Simulation summary

With ωB97X-D3(BJ), we obtain for gaseous WF5(OtBu)⁻ (doublet, anion of: (tert-butoxo)pentafluorotungsten) a minimum W–F distance between central atom and ligand of 1.882 Å, a longest W(center)–F(ligand) distance of 1.952 Å, a d(W–O) of 1.855 Å, a narrowest F–W–F angle of 87 deg, a largest F–W–F bond angle of 178 deg and a minimum F-W-O angle of 88 deg. Calculations on gaseous WF5(NEt2)⁺ (doublet, cation of: (diethylamido)pentafluorotungsten) with ωB97X-D3(BJ) (remark: the ion is at best metastable) yield a minimum W–F distance between central atom and ligand of 1.807 Å, a longest W(center)–F(ligand) distance of 1.820 Å, a d(W–N) of 2.148 Å, a narrowest F–W–F angle of 89 deg, a largest F–W–F bond angle of 170 deg and a minimum F-W-N angle of 84 deg.